According to r2SCAN+SOC, monoclinic Y3ScGe4 [Cm] has a volume per atom of 21.9 Å³ per atom.
At the DFT-HSE06 level, ScNi2Pb [Fm-3m] shows a volume per atom of 15.6 Å³ per atom.
At the PET-OMat-S (machine-learned potential) level, LiIn2BiS2 [I-4m2] shows a volume per atom of 28.4 Å³ per atom.
According to PET-MAD-S 1.6 (machine-learned potential), monoclinic ordered Sc2Se1.75S1.25 [C2] has a volume per atom of 23.0 Å³ per atom.
According to DFT-r2SCAN, tetragonal Ba3STe2 [I4/mmm] has a volume per atom of 40.5 Å³ per atom.
At the DFT-HSE06 level, La2Au [P-3m1] shows a volume per atom of 33.7 Å³ per atom.
According to r2SCAN+D3(BJ), AlBAs2 [R3m] (at 15 GPa) has a volume per atom of 15.9 Å³ per atom.
According to PET-OMAD-S (machine-learned potential), rhombohedral Li4CdN2 [R-3m] has a volume per atom of 10.9 Å³ per atom.